Simulation summary

Task: estimate the r2SCAN on HSE06 geometries result for the O self-interstitial adjacent to a Ti atom occupying a Hf lattice site in ferroelectric orthorhombic hafnium dioxide (charge -1, spin 1/2, about C1 symmetry, nucleus: Ti with 7 O at 1.86 to 2.44 Å, part of the defect, 2.96 Å from the atom with the most spin) (remark: this charge is never the stable one; the electron may be partly the host's own).
Answer: net spin on the atom (in its Voronoi cell) -0.015 electrons

Q: What does r2SCAN on HSE06 geometries give for interstitial H adjacent to a vanadium atom occupying a Si lattice site in 4H-carborundum (4H polytype, charge 0, spin 1, on the quasi-cubic site of Si, about Cs symmetry, nucleus: Si with 4 C at 1.84 to 1.93 Å, 2.73 Å from the atom with the most spin, mean of 2 alike)?
A: The net spin on the atom (in its Voronoi cell) is 0.017 electrons.